{"compound": "B₀.₆₄Si₀.₃₆OxNy glass (N/(N+O) = 0.47)", "method": "r2SCAN with HSE06's shift", "remark": "a learned potential made the glass", "calculated Tauc optical gap [eV]": 4.73, "optical constant n at 633 nm": 1.653}
{"compound": "amorphous In80Hf20 oxide", "method": "r2SCAN with HSE06's shift", "remark": "a learned potential made the glass", "optical constant n at 633 nm": 2.088}
{"compound": "Al₀.₇₉Si₀.₁₃Lu₀.₀₈O₁.₅₆₅ glass", "method": "r2SCAN+rVV10", "remark": "a learned potential made the glass", "ρ [g/cm^3]": 3.694, "Young's modulus [GPa]": 140, "mean number of nearest neighbours around a cation": 4.62, "bond length (mean) [Å]": 1.836, "energy of formation [eV atom⁻¹]": -3.23}
{"compound": "As₅Ge₉In₅Se₈₁ glass", "method": "r2SCAN with HSE06's shift", "remark": "a learned potential made the glass", "optical constant n at 1550 nm": 2.698}
{"compound": "Hf₀.₅₂Zr₀.₃₁La₀.₁₇O₁.₉₁₅ glass", "method": "r2SCAN with HSE06's shift", "remark": "a learned potential made the glass", "calculated Tauc optical gap [eV]": 5.23, "optical constant n at 633 nm": 2.104}
{"compound": "amorphous Hf45Nb29La18Si8 oxide", "method": "r2SCAN with HSE06's shift", "remark": "a learned potential made the glass", "calculated Tauc optical gap [eV]": 4.44, "optical constant n at 633 nm": 2.073}
{"compound": "Si₀.₆₁Y₀.₃₉OxNy glass (N/(N+O) = 0.31)", "method": "r2SCAN with HSE06's shift", "remark": "a learned potential made the glass", "calculated Tauc optical gap [eV]": 4.72, "optical constant n at 633 nm": 1.871}
{"compound": "O₆Si₉₄ glass (density 2.232 g/cm³)", "method": "r²SCAN", "remark": "a learned potential made the glass", "static dielectric constant ε0": 14.7}